DFT results

Crystal	Symmetry	System	Method	Remark	Result
rhombohedral Sb2Se2Te	R-3m	-	r²SCAN+D4	-	orientationally averaged effective hole mass (harmonic average) 0.299 m_e
rhombohedral Mg6TeSeO12	R-3	-	PBEsol	doubtful	orientationally averaged effective hole mass (harmonic average) 4.459 m_e
NaLi5CdCl8	Immm	-	PBE+D3(BJ)	doubtful	orientationally averaged effective hole mass (harmonic average) 1.797 m_e
PbV2O6	C2/m	-	LDA	doubtful	orientationally averaged effective hole mass (harmonic average) 3.236 m_e
rhombohedral AlInMgO4	R3m	-	PBEsol	-	orientationally averaged effective hole mass (harmonic average) 2.551 m_e; VRH shear modulus G 67.19 GPa; Hill Young's modulus E_H 177.8 GPa; c11 255.2 GPa; c12 132.7 GPa
rhombohedral SnSb2Te4	R-3m	-	r²SCAN+rVV10	-	orientationally averaged effective hole mass (harmonic average) 0.120 m_e
monoclinic ordered LuTa0.5Nb0.5O4	P2	-	PBE	-	orientationally averaged effective hole mass (harmonic average) 1.986 m_e; VRH shear modulus G 42.99 GPa; Hill Young's modulus E_H 112.0 GPa; frequency of the highest optical mode at Γ in the computed cell 786.4 cm⁻¹; Hill-averaged Poisson ratio 0.302; polycrystalline P-wave velocity 4.288 km/s
trigonal PtS2	P-3m1	nanosheet, 3-layer-thick film	r²SCAN	-	orientationally averaged effective hole mass (harmonic average) 0.898 m_e
r-BN	R3m	sheet, 3 layers	r²SCAN+rVV10	-	orientationally averaged effective hole mass (harmonic average) 1.158 m_e
Li2ScInO4	I-4m2	-	PBE	-	orientationally averaged effective hole mass (harmonic average) 0.866 m_e
trigonal GaAl2B3N3P3	P31m	-	revPBE	-	orientationally averaged effective hole mass (harmonic average) 0.408 m_e; E_mix (ref. AlBNP and GaBNP, both P3m1) -1.141 meV atom⁻¹
trigonal ordered AlTe0.25Se0.375S0.375	P3m1	-	PBE+D3(BJ)	-	orientationally averaged effective hole mass (harmonic average) 0.312 m_e
tetragonal PtLiNaH4	I-4m2	-	PBEsol	doubtful	orientationally averaged effective hole mass (harmonic average) 1.665 m_e
Mg4ZrGeO8	I-4	-	PBEsol	doubtful	orientationally averaged effective hole mass (harmonic average) 2.972 m_e
BiSbS3	Cm	sheet, 1 layer	r²SCAN	-	orientationally averaged effective hole mass (harmonic average) 1.413 m_e
monoclinic ordered Sn0.5Ge0.25Si0.25O2	C2/m	-	PBEsol	-	orientationally averaged effective hole mass (harmonic average) 1.404 m_e
monoclinic ZnLiPTe2Se2	C2	-	rev-vdW-DF2	-	orientationally averaged effective hole mass (harmonic average) 0.587 m_e; E_mix (ref. LiZnPTe4 and LiZnPSe4, both I-4) 5.070 meV atom⁻¹
tetragonal HfRb2I5Cl	I4mm	-	PBE	doubtful	orientationally averaged effective hole mass (harmonic average) 0.802 m_e
CdNi2Br6	C2/m	-	rev-vdW-DF2	-	orientationally averaged effective hole mass (harmonic average) 1.337 m_e; maximum local spin moment 1.351 μ_B
rhombohedral GeBiSbSe4	R3m	-	LDA	doubtful: the gap is so narrow that the bands may be inverted	orientationally averaged effective hole mass (harmonic average) 0.115 m_e
monoclinic ordered GeSe0.5S1.5	C2	-	PBE	doubtful	orientationally averaged effective hole mass (harmonic average) 0.560 m_e
rhombohedral AlScO3	R32	-	PBEsol	doubtful	orientationally averaged effective hole mass (harmonic average) 1.786 m_e
SnSiC2	R3m	-	PBE	-	orientationally averaged effective hole mass (harmonic average) 0.393 m_e; VRH shear modulus G 114.6 GPa; Hill Young's modulus E_H 277.0 GPa; c11 325.5 GPa; c12 80.67 GPa
B2CSe	-	nanosheet	LDA	-	orientationally averaged effective hole mass (harmonic average) 0.252 m_e